Computed values

Within rev-vdW-DF2//r2SCAN+rVV10, the reaction Hf(NMe2)4 → Hf(NMe2)3* + NMe2* (Hf(NMe2)4 = tetrakis(dimethylamido)hafnium) at a full inhibitor layer of trichloro(propyl)silane (bound by Si(nPr)Cl3 → SiC3H7* + 3 Cl*; 1.3 per nm²) on W(110) (clean surface) (A = 1.48 nm² per cell) (remark: not checked against measurements; from a constrained structure, not a true saddle; the inhibitors move aside, over an unknown barrier) is found to have an apparent barrier (transition state vs. separated reactants) of -0.90 eV, an Ea from the adsorbed state of 0.26 eV and a change in transition-state energy on inhibition, inhibited minus uninhibited, most favourable site on each surface of 2.10 eV.
The reaction O-H* + HfCp(NMe2)3 → O-Hf(C5H5)(NMe2)2* + HNMe2 (HfCp(NMe2)3 = (cyclopentadienyl)tris(dimethylamido)hafnium) at a full inhibitor layer of butyl(dimethylamino)dimethylsilane (bound by SiMe2(nBu)(NMe2) + H* → SiC6H15* + C2H7N; 2.1 per nm²), less one molecule per cell, on a-SiO2 slab with 4.1 surface OH per nm² (A = 1.45 nm² per cell) was studied in ωB97M-V//r2SCAN+rVV10 (remark: not checked against measurements; an unconfirmed saddle; one patch of a glass that a learned potential made; the slab has a lower form), where its apparent barrier (transition state vs. separated reactants) equals -0.92 eV, its Ea from the adsorbed state equals 0.16 eV and its change in transition-state energy on inhibition, inhibited minus uninhibited, most favourable site on each surface equals 0.79 eV.